DFT results

At the HSE06 level, Fr2KH3 (space group Immm) shows a theoretical bandgap of 3.09 eV.